Computed values

With r²SCAN+rVV10 with HSE06 band edges, we obtain for a film of GaAs(111)A (F4̄3m) on Al₂O₃(0001) (R3̄c), coincidence cell 2 a valence band discontinuity ΔEv (positive if higher in GaAs) of 4.27 eV and a conduction band discontinuity ΔEc (positive if higher in GaAs) of -2.62 eV. In the lab, the interface of GaAs with Al2O3 shows a valence band offset of 3.67 eV (GaAs's edge is the higher, film, HR-XPS core-level) and a conduction band offset of 2.09 eV (Al2O3's edge is the higher, (100) face, ALD film on S-passivated n-GaAs, XPS and energy loss).
With r²SCAN+rVV10, we obtain for Pt(111) on SrMoO4(001) (scheelite structure) (remark: this method failed a lab check: a work of adhesion's change between two substrates) a reversible work per unit area to separate the interface into two free surfaces of 0.730 J m⁻², a work of adhesion (capped at twice the metal surface energy) of 0.728 J m⁻² and a contact angle (CA) of 131 deg.
Calculations on a film of AlInP₂(112) (P4̄m2) [zincblende (110)] on MnTiO₃(011̄2) (R3̄) with r²SCAN+rVV10 with HSE06 band edges yield a valence band discontinuity ΔEv (positive if higher in AlInP₂) of 1.47 eV and a conduction band discontinuity ΔEc (positive if higher in AlInP₂) of 0.300 eV.
Calculations on I4/mmm Ba2HfS4(001) on Fd-3m Si(111), fit 3 with r²SCAN+rVV10 with HSE06 band edges yield a valence band discontinuity ΔEv (positive if higher in Ba₂HfS₄) of -1.71 eV and a conduction band discontinuity ΔEc (positive if higher in Ba₂HfS₄) of -1.20 eV.
Calculations on a film of BN(0001) (P6₃/mmc) on GeTe(112̄0) (R3m) with r²SCAN+rVV10 yield a work per unit area to separate the interface into two free surfaces of 0.290 J m⁻², a shortest film–substrate distance of 3.57 Å and an interface dipole Δ of -0.250 eV.
Calculations on In0.875Ga0.125As/In0.8125Ga0.1875As0.75P0.25 on GaSb(001) with HSE06 with spin–orbit coupling yield a conduction band discontinuity ΔEc (positive if higher in In₀.₈₁₂₅Ga₀.₁₈₇₅As₀.₇₅P₀.₂₅) of 0.124 eV, a valence band discontinuity ΔEv (positive if higher in In₀.₈₇₅Ga₀.₁₂₅As) of 0.0337 eV, a calculated energy gap of In₀.₈₇₅Ga₀.₁₂₅As of 0.218 eV and a calculated energy gap of In₀.₈₁₂₅Ga₀.₁₈₇₅As₀.₇₅P₀.₂₅ of 0.376 eV.
Calculations on a film of Cu₃TaTe₄(100) (P4̄3m) on GaAs(100) (F4̄3m), coincidence cell 2 with r²SCAN+rVV10 with HSE06 band edges yield a valence band discontinuity ΔEv (positive if higher in Cu₃TaTe₄) of -0.679 eV and a conduction band discontinuity ΔEc (positive if higher in Cu₃TaTe₄) of -0.352 eV.
With r²SCAN+rVV10, we obtain for a film of Li₂O(111) (Fm3̄m) on NdBO₃(011) (Pnma) a work per unit area to separate the interface into two free surfaces of 1.31 J m⁻², a shortest film–substrate distance of 1.81 Å and an interface dipole Δ of -0.648 eV.
With r²SCAN+rVV10 with HSE06 band edges, we obtain for I-42m Zr3GeO8(103) on I-42d CuAlS2(101) a valence band discontinuity ΔEv (positive if higher in Zr₃GeO₈) of -2.82 eV and a conduction band discontinuity ΔEc (positive if higher in Zr₃GeO₈) of -0.239 eV.
Calculations on WSSe on PtSe2 with r²SCAN+rVV10 yield an adhesion energy of 16.2 meV Å⁻², an interface spacing of 3.52 Å and an interface dipole Δ of -0.104 eV.
With r²SCAN+rVV10, we obtain for a film of CdSe(110) (F4̄3m) on SnTe(110) (Fm3̄m) a work per unit area to separate the interface into two free surfaces of 0.615 J m⁻², a shortest film–substrate distance of 2.91 Å and an interface dipole Δ of 0.215 eV.
Calculations on a film of FeRh(110) (Pm3̄m) on TiS₂(0001) (P3̄m1) with r²SCAN+rVV10 yield a shortest film–substrate distance of 2.33 Å and an interface dipole Δ of -1.06 eV.
With r²SCAN+rVV10 with HSE06 band edges, we obtain for a film of BaMg₂As₂(101̄1) (P3̄m1) on CuInSe₂(101) (I4̄2d) a valence band discontinuity ΔEv (positive if higher in BaMg₂As₂) of 0.783 eV and a conduction band discontinuity ΔEc (positive if higher in BaMg₂As₂) of 1.62 eV.
Calculations on a film of MoS₂(0001) (P6₃/mmc) on ZnCN₂(110) (I4̄2d) with r²SCAN+rVV10 yield a work per unit area to separate the interface into two free surfaces of 0.306 J m⁻², a shortest film–substrate distance of 3.05 Å and an interface dipole Δ of -0.0812 eV.
With a dielectric-dependent hybrid with spin–orbit coupling, we obtain for the junction between LaₓY₁₋ₓScO₃ (x = 0.5) and LaAlₓSc₁₋ₓO₃ (x = 0.5), pseudomorphic on SrTiO₃(001) (remark: this method failed a lab check: barrier for electrons) a conduction band discontinuity ΔEc (positive if higher in LaAl₀.₅Sc₀.₅O₃) of -0.0183 eV.
With r²SCAN+rVV10, we obtain for Pm-3m FeRh(110) on Pca21 HfO2(110) (remark: this method failed a lab check: work of separation) a work per unit area to separate the interface into two free surfaces of 1.90 J m⁻².